Simulation summary

We ran r2SCAN+rVV10 on hexagonal WN (101̄0) deposited on cubic antiperovskite K₃OI (100) and found that its shortest distance across the interface is 2.79 Å and its interfacial dipole is 2.55 eV.
We ran r2SCAN with HSE06 band edges on BP (001) contacted by VSi₂ (remark: this method failed a lab check: a barrier's change between two contacts on one III–V crystal; this method failed a lab check: a barrier's change between two nitrides or other such compounds on Si or Ge) and found that its n-type Schottky barrier is 1.10 eV and its p-type Schottky barrier is 0.844 eV.
We ran r2SCAN+rVV10 with HSE06 band edges on the rhombohedral SrCN₂ (011̄2)/cubic LaAlO₃ (110) interface, fit 2 and found that its VBO (SrCN₂ relative to LaAlO₃) is 0.856 eV and its CBO (SrCN₂ relative to LaAlO₃) is 0.395 eV.
We ran r2SCAN+rVV10 with HSE06 band edges on face-centered cubic Au (110)/orthorhombic V₂MoO₈ (010) (remark: this method failed a lab check: a barrier's change between two metals on one substrate) and found that its n-type Schottky barrier is -0.0136 eV and its p-type Schottky barrier is 1.96 eV.
When Cmcm FeAl6(001) on R-3m Bi2GeTe4(0001) is calculated with r2SCAN+rVV10, the shortest distance across the interface is 2.59 Å and the interfacial dipole is -0.268 eV.
When P63mc ZnO(10-10) on Pna21 BeSiN2(010) is calculated with r2SCAN+rVV10 with HSE06 band edges, the VBO (ZnO relative to BeSiN₂) is -0.231 eV and the CBO (ZnO relative to BeSiN₂) is -4.21 eV.
We ran r2SCAN+rVV10 on Chevrel-phase Mo₃Te₄ (101̄1) deposited on monoclinic ScNbO₄ (010) (remark: this method failed a lab check: work of separation) and found that its W_sep is 0.522 J/m2.
When D019 Ti₃Al (101̄0) deposited on cubic KCl (100) is calculated with r2SCAN+rVV10, the shortest distance across the interface is 2.64 Å and the interfacial dipole is 2.54 eV.
When a (112̄0) slab of Ti₅CuBi₃ [P6₃/mcm, no. 193] is calculated with r2SCAN+rVV10, the E_vac − EF is 4.07 eV.
When YOBr/ZrNBr bilayer is calculated with r2SCAN+rVV10 with HSE06 band edges (remark: this method failed a lab check: barrier for holes), the VBO (ZrNBr relative to YOBr) is 0.991 eV.
We ran r2SCAN+rVV10 with HSE06 band edges on the cubic AlP (110)/hexagonal YSF (0001) interface, fit 3 and found that its VBO (AlP relative to YSF) is 1.34 eV and its CBO (AlP relative to YSF) is 0.0761 eV.
When cubic V₃Sb (100) deposited on hexagonal Nb₃Te₄ (101̄0) is calculated with r2SCAN+rVV10, the W_sep is 1.94 J/m2 and the shortest distance across the interface is 2.50 Å.
When the AuIn₂ (111)/ML Bi₂Te₃ junction is calculated with r2SCAN+rVV10 with HSE06 band edges (remark: this method failed a lab check: a barrier's change between two contacts, against spectra), the p-type Schottky barrier is 1.37 eV.
When P41212 MgAs4(100) on F-43m GaAs(110) is calculated with r2SCAN+rVV10 with HSE06 band edges, the VBO (MgAs₄ relative to GaAs) is 0.0820 eV and the CBO (MgAs₄ relative to GaAs) is 0.179 eV.
When NiAs-type RhTe (101̄0)/hexagonal Al₅C₃N (0001) is calculated with r2SCAN+rVV10 with HSE06 band edges (remark: this method failed a lab check: a barrier's change between two metals on one substrate), the n-type Schottky barrier is 1.65 eV and the p-type Schottky barrier is 0.648 eV.
When PtSe₂/HfNBr bilayer is calculated with r2SCAN+rVV10 with HSE06 band edges, the CBO (PtSe₂ relative to HfNBr) is -0.0659 eV.